compound; symmetry; theory; result
MgPd14As; Amm2; r2SCAN; "plasma frequency 3.08 eV; rms Fermi velocity 2.22 ×10⁵ m/s; resistivity times mean free path 13.3 ×10⁻¹⁶ Ω m²; lowest plasma frequency 2.62 eV; highest plasma frequency 3.40 eV; resistivity times mean free path along best axis 11.7 ×10⁻¹⁶ Ω m²"
Zr2PdSi2; C2/m; r2SCAN; "nearest neighbours (Si–Si) 2.36 Å; nearest neighbours (Pd–Si) 2.40 Å; nearest neighbours (Zr–Si) 2.73 Å"
MgTl2RbF5; Immm, orthorhombic; r2SCAN; "electron density of states mass 1.3 m_e; effective density of conduction states at 300 K 3.8e+19 per cm³; distance to the next conduction band 0.07 eV; hole mass 4.3 m_e; hole density of states mass 7.8 m_e; effective density of valence states at 300 K 5.4e+20 per cm³"
Al2Fr2Sb2O7; P-3m1, trigonal; r2SCAN; "field gradient Vzz (Fr) 12.0 ×10²¹ V/m²; field gradient's asymmetry (Fr) 0.00; field gradient Vzz (Al) -1.01 ×10²¹ V/m²; field gradient's asymmetry (Al) 0.00; quadrupole coupling size (Al) 3.59 MHz; highest NQR line (Al) 1.08 MHz"
TaNp3Na4N8; R-3m, rhombohedral; r2SCAN; states at the Fermi level 0.13 per eV per atom
AlAsO3; R-3, rhombohedral; HSE06; "computed least direct gap 5.70 eV; computed band gap with spin-orbit coupling 5.11 eV"
ScTi4Se8; C2; r2SCAN; "shear modulus 36.5 GPa; Young's modulus 89.4 GPa; Poisson ratio 0.22; density 5.00 g/cm³; hydrostatic bulk modulus 53.0 GPa; universal anisotropy index 0.43"
AuRb4BrCl2; I4/mmm, tetragonal; r2SCAN+rVV10 shifted to the HSE06 gap; "onset of direct absorption at 1 per μm 4.37 eV; computed onset above band gap 0.14 eV; onset of direct absorption at 10 per μm 4.42 eV; direct absorption at 589 nm 0.00 per μm; efficiency of an ideal solar cell 0.5 μm thick by direct absorption 0.0 %"
MgYB4; Pbam, orthorhombic; r2SCAN; "states at the Fermi level per eV per atom of its element (Y 4d) 0.26; states at the Fermi level per eV per atom of its element (B 2p) 0.11"
Ga2Co3V3; R3m, rhombohedral; r2SCAN; resistivity times mean free path along worst axis 607 ×10⁻¹⁶ Ω m²
Ho2SmK3Te6; C2/m, monoclinic; r2SCAN+rVV10; "electron density of states mass 1.3 m_e; effective density of conduction states at 300 K 3.9e+19 per cm³; distance to the next conduction band 0.24 eV; hole mass 0.52 m_e; hole density of states mass 1.0 m_e; effective density of valence states at 300 K 2.5e+19 per cm³"
Al5Ni6Mg; Immm, orthorhombic; r2SCAN; "states at the Fermi level per eV per atom of its element (Ni 3d) 0.50; states at the Fermi level per eV per atom of its element (Al 3p) 0.27"
InRh2Zr2; P4/mbm, tetragonal; r2SCAN; bulk modulus 153 GPa
CeCrGe3; P63/mmc; r2SCAN; "colour CIELAB (L*) 78; colour CIELAB (a*) 2; colour CIELAB (b*) 2; colour CIELAB (C*) 2"
MgSr; Pm-3m, cubic; r2SCAN; "unscreened plasma energy of free electrons 4.71 eV; lowest plasmon 8.16 eV; plasmonic quality −ε1/ε2 at 633 nm 0.32; sunlight absorbed by an opaque piece 35 %; daylight through a 10 nm film 37 %; mean interband ε2 from 800 to 2500 nm 16"
PdBaAsO6; P312, trigonal; r2SCAN; "reflectance (450 nm) 21 %; reflectance (550 nm) 17 %; reflectance (633 nm) 13 %; reflectance (650 nm) 12 %"